We ran r²SCAN on La3NiPt8 (Cm) and found that its calculated band gap is 0.00 eV.